Computed values

1. hexagonal Hf6Ge2B (space group #189): DFT-r2SCAN distance between the nearest hafnium and boron atoms 2.49 Å, distance between the nearest hafnium and germanium atoms 2.84 Å
2. triclinic C15H9N3O2 (space group #2): r²SCAN+rVV10 distance between the nearest hydrogen and nitrogen atoms 1.03 Å, distance between the nearest carbon and hydrogen atoms 1.08 Å, distance between the nearest carbon and oxygen atoms 1.21 Å, distance between the nearest carbon and nitrogen atoms 1.30 Å, NN C–C separation 1.38 Å
3. orthorhombic Ba28Al11 intermetallic (space group #44): DFT-r2SCAN distance between the nearest barium and aluminum atoms 3.42 Å
4. cubic cesium potassium ytterbium bromide (Cs2KYbBr6) (space group #225): r²SCAN+rVV10 distance between the nearest ytterbium and bromine atoms 2.73 Å, distance between the nearest potassium and bromine atoms 3.05 Å, distance between the nearest cesium and bromine atoms 4.09 Å
5. orthorhombic hafnium iron silicide (Hf3Fe2Si3) (space group #63): DFT-r2SCAN distance between the nearest iron and silicon atoms 2.28 Å, distance between the nearest hafnium and silicon atoms 2.70 Å
6. orthorhombic thulium aluminum sulfide (TmAlS3) (space group #40): r²SCAN+rVV10 distance between the nearest aluminum and sulfur atoms 2.21 Å, distance between the nearest thulium and sulfur atoms 2.62 Å
7. monoclinic manganese palladium telluride (MnPdTe4) (space group #10): r²SCAN+rVV10 distance between the nearest palladium and tellurium atoms 2.70 Å, distance between the nearest manganese and tellurium atoms 2.72 Å
8. monoclinic Li2CoC2O6 (space group #14): r²SCAN+U distance between the nearest carbon and oxygen atoms 1.27 Å, distance between the nearest lithium and oxygen atoms 1.93 Å, distance between the nearest cobalt and oxygen atoms 2.03 Å